XeF₂ adsorbate on Si(111) with a complete Si–H termination layer (coverage 0.87 per nm², reacted: split into Xe (unbound), F (on Si) and HF (with H from the surface, unbound), 2 Xe-F bonds opened) was studied in ωB97M-V//r2SCAN+rVV10 (remark: not checked against measurements; other products may be lower), where its reactive adsorption energy from the gas (negative if exothermic) equals -5.97 eV.
polar orthorhombic (Pca21) ZrO2 with Al on 6.25% of the cation sites and W on 3.12% of the cation sites (stress-free, one quasi-random Zr29Al2WO64 cell) was studied in HSE06 hybrid DFT, where its mean static permittivity (at fixed strain) equals 28.7, its static permittivity along the long axis a (at fixed strain) equals 20.3, its static permittivity along b (at fixed strain) equals 30.4 and its static permittivity along the polar axis c (at fixed strain) equals 35.2.
Within PBE0-D3(BJ)//ωB97X-D3(BJ), the product complex of the gas-phase reaction Hf(N(CH3)2)3Cp + SiH3OH → Hf(N(CH3)2)2(OSiH3)Cp + HN(CH3)2 (singlet; second reactant: a molecular model of a lone silanol, in its smallest model; surface modeled: silica) (remark: not checked against measurements) is found to have an enthalpy at 298 K relative to the separated reactants of -129.3 kJ/mol.
an antiparallel bilayer of PtSe2 in AbC AcB stacking (under a vertical pressure of 2 GPa, sites lettered from the bottom, anions in capitals) was studied in r2SCAN+rVV10 (remark: not checked against measurements), where its computed band gap equals 0.68 eV.
the sodium–gallium neutral-atom pair in isolation (lowest state found, referenced to the free atoms) was studied in scalar-relativistic LDA (remark: not checked against measurements), where its interaction energy (0.15 Å apart) equals 11341.2 eV, its interaction energy (0.2 Å apart) equals 6516.4 eV, its interaction energy (0.25 Å apart) equals 4159.9 eV, its interaction energy (0.3 Å apart) equals 2725.1 eV, its interaction energy (0.35 Å apart) equals 1840.9 eV and its interaction energy (0.4 Å apart) equals 1284.2 eV.
Within RPBE on rescaled r2SCAN geometries, a freestanding 0.72 nm thick membrane with (100) surface orientation, made of Cu (space group #225) (4-atomic-layer slab, ordered O adsorption on the top side at a coverage of 7.8 × 10¹⁴ atoms/cm²) is found to have a density of states at the Fermi level (per atom of the conductor) of 0.410 states/(eV atom).
Within RPBE//r2SCAN+rVV10, the reaction Ru(acac)2(CO)2 → C12H13O6Ru* + H* (by C-H scission; Ru(acac)2(CO)2 = bis(acetylacetonato)dicarbonylruthenium) on bare Ru(0001) (1.57 nm² cell) (remark: not checked against measurements) is found to have a reaction energy (from the separated reactants to the adsorbed products, with the surface annealed) of 0.01 eV.
Within r2SCAN ΔSCF on HSE06 geometries, a Ga atom (bonded to 4 N at 1.94 to 1.97 Å; 5.8 Å into the Al0.25Ga0.75N from the interface at the metal face (0001) of Al0.25Ga0.75N) in a stack of Si3N4 on the polar faces of Al0.25Ga0.75N (remark: atoms' shifts narrowly missed their lab check; one small model of the interface) is found to have a core-level Ga 2p binding-energy shift (relative to the mean line inside the Al0.25Ga0.75N) of 0.00 eV.
Within ωB97M-V/SMD//B3LYP-D4, the aqueous cleavage of the Ge-Ge bond of GeH2(OH)-GeH3 (a cluster model of germanium) by OH⁻ (3 further explicit waters, etchant at 1 mol/L, associative path) (remark: this method missed its lab check; the change with temperature is unreliable; ωB97M-V's barriers for Ge and SiGe are far above those from measured etch rates) is found to have a Gibbs energy barrier at 80 °C (largest rise from the reactants or any minimum reached first) of 88.0 kJ/mol and a log10 of the Eyring rate per bond in s⁻¹ (80 °C, 1 mol/L of etchant) of -0.1.
The etch step *AlF + HCl(g) → *AlF-Cl + H (on 1 O) (HCl splitting its H-Cl bond) on amorphous Al2O3 with 7.2 F per nm² (at a site with one Al that starts bonded to F at 1.78, O at 1.80, O at 1.88, O at 1.88 and O at 1.88 Å, 1.11 nm² cell) was studied in r2SCAN+rVV10 (remark: one patch of a glass that a learned potential made; one site of one small amorphous model; the surface is metastable, as it has a lower form), where its highest occupied level of the slab (before the step, relative to vacuum) equals -8.39 eV, its lowest unoccupied level of the slab (before the step, relative to vacuum) equals -3.91 eV and its change in the cell's outward dipole (at the transition state, from the surface before the step) equals -0.02 e Å.
iodine loss from adsorbed SiFI₂ (SiFI₂* → SiFI* + I*) on the Si/Ti-terminated C54-TiSi₂(131) slab with bulk axes a < b < c was studied in optB88-vdW//rev-vdW-DF2 (remark: not checked against measurements), where its reaction energy (each species adsorbed separately) equals -0.73 eV.
the gas-phase oxidative addition of CH₃CH₂I to Rh(CH₂CHCH₂)(CO)₂ to form Rh(CH₂CHCH₂)(C₂H₅)I(CO)₂ was studied in r2SCAN-D4//ωB97X-D3(BJ) (remark: the same calculation in ωB97M-V missed its lab check on activation energies; backside and radical paths weren't searched), where its activation enthalpy at 298 K (from separated reactants, singlet path) equals 120.8 kJ/mol.
Within r2SCAN with half a core hole, an O atom (neighbours In at 2.07 Å (which has 6 O), In at 2.15 Å (6 O), In at 2.26 Å (6 O)) in amorphous indium gallium oxide with an atomic In:Ga ratio of 3:1 (pristine, quenched model 2, 1 eV broadening, energies calibrated against the measured ZnO peak) (remark: such values missed their lab check; a learned potential made the glass) is found to have an onset of the O K-edge absorption (where the cross-section reaches 0.25 Mb) of 530.93 eV, a centroid of the O K-edge absorption (over 528 to 548 eV) of 538.12 eV, a peak energy of the O K-edge absorption (1st of 3 peaks) of 533.0 eV, a peak energy of the O K-edge absorption (2nd of 3 peaks) of 538.6 eV and a peak energy of the O K-edge absorption (3rd of 3 peaks) of 544.1 eV.
*CHNH → *CH + *NH on β-Mo₂N(001) (Mo/N-terminated) was studied in r2SCAN+rVV10//rev-vdW-DF2 (remark: the same calculation in rev-vdW-DF2 missed its lab check), where its activation barrier from the adsorbed reactant equals 1.74 eV.
An O atom (bonded to 1 In, 2 Ga and 1 Zn at 1.85 to 2.39 Å) in underdense amorphous InGaZnO₄ of density 5.24 g/cm³ (defect-free, melt-quenched sample 2) was studied in r2SCAN with semicore states (remark: such values missed their lab check; a learned potential made the glass; the sign means little, as η is near 1), where its quadrupole coupling C_Q of ¹⁷O equals 4.25 MHz.
A Ga atom (bonded to 4 O; 3.80 Å from the defect) at interstitial H (charge -1; as a hydroxyl; nearest metals Ga at 2.4 Å, In at 2.5 Å, Ga at 3.0 Å, In at 3.3 Å and Ga at 3.3 Å) in amorphous phase of In-Ga-Zn-O with 1:2:1 cation stoichiometry was studied in LAK on r2SCAN geometries (remark: such values missed their lab check; a learned potential made the glass; metals trap two of the electrons, and in HSE06 such forms are almost never as stable as charge +1; includes a lasting rearrangement of the glass; the sign means little, as η is near 1), where its quadrupole coupling C_Q of ⁷¹Ga equals 17.1 MHz.
gaseous SiH(NMe2) (name: (dimethylamido)hydridosilicon) was studied in ωB97X-D3(BJ), where its Hirshfeld charge on the Si atom equals 0.16 e, its Hirshfeld charge on the lone H on the central Si equals -0.11 e and its Hirshfeld charge on the dimethylamido ligand equals -0.05 e.
In on Si's site in zinc-blende GeSi (space group F-43m) (ordered model, charge -1, no free-carrier scattering, 1e20 defects/cm³) was studied in r2SCAN + T-matrix and Boltzmann transport (remark: this method missed its lab check on dopants that give free carriers; the real, disordered material conducts heat much less well), where its reduction of the lattice thermal conductivity at 300 K equals 63 % and its added thermal resistivity at 300 K equals 13 m K/kW.
Within a collision-limit estimate on CCSD(T)//PBE0-D3(BJ) with Lindemann falloff, the gas-phase reaction CH3CHNC(CH3)NC(CH2)CH3 → CH3C(CH2)NCCH3 + CH3CHN (remark: not checked against measurements) is found to have a log10 of an upper bound on the rate constant in s⁻¹ (300 °C, in 100 Pa of N2) of -9.4.
Within rev-vdW-DF2, the Al(CH₃)₃Cl* + Ti(CH₃)Cl₂* ⟶ Ti(CH₃)₂Cl₂* + Al(CH₃)₂Cl* step at the Al-terminated γ-TiAl (110) slab (remark: the saddle is only one stage's, and another may be higher; DFT didn't follow the whole path) is found to have a Al-C distance in the transition state (breaking bond) of 2.49 Å, a C-Ti distance in the transition state (forming bond) of 3.18 Å, a magnitude of the transition state's imaginary frequency (rigid slab) of 42 cm-1, a net Bader charge on the adsorbate in the transition state of -1.93 e and a zero-point correction to the forward barrier of -0.02 eV.
Within HSE06 hybrid DFT, a C substitutional on Si adjacent to a Si vacancy (C_Si–V_Si) in β-Si₃N₄ (space group #176) (charge 0, spin 1, about C1 symmetry, nucleus: Si with 4 N at 1.70 to 1.84 Å, 3.02 Å from the atom with the most spin) (remark: the ground state is unsure; the isotropic part lacks core polarization) is found to have a principal ²⁹Si hyperfine value (smallest in size) of 4.64 MHz, a principal ²⁹Si hyperfine value (middle in size) of 6.28 MHz and a principal ²⁹Si hyperfine value (largest in size) of 6.93 MHz.
Within r2SCAN+rVV10, the reaction Mo(NtBu)2(NMe2)2 → Mo(NtBu)2(NMe2)* + NMe2* (Mo(NtBu)2(NMe2)2 = bis(tert-butylimido)bis(dimethylamido)molybdenum) at a full inhibitor layer of (dimethylamino)trimethylsilane (bound by SiMe3(NMe2) → SiC5H14N* + ½ H2; 2.0 per nm²), less one molecule per cell, on bare W(110) (1.48 nm² cell) (remark: an unconfirmed saddle; the inhibitors move aside, over an unknown barrier) is found to have a reacting Mo-N distance at the transition state of 2.83 Å, a reacting Mo-W distance at the transition state of 2.88 Å and a reacting N-W distance at the transition state of 2.10 Å.
Within HSE06 on r2SCAN+rVV10 geometries, a rutile TiO₂ supercell (16 formula units) with 1 Sn substituting for Ti (fully relaxed) (remark: not checked against measurements) is found to have an energy relative to 0.937 rutile TiO2 + 0.063 rutile SnO2 of 21.1 meV per formula unit.
Within RPBE ΔSCF on r2SCAN+rVV10 geometries, a Si atom (bonded to N and 3 C; one of 2 alike) of intact adsorbed SiMe3(NHSiMe3) on Mo(110) (clean surface) (θ = 0.89 nm⁻²) (remark: not checked against measurements; the hole is probably overscreened in this small cell) is found to have a core-level Si 2p3/2 binding-energy shift (relative to Si bonded to N and 3 C in gaseous SiMe3(NHSiMe3), after adding the adsorbate-free surface's work function) of -0.15 eV.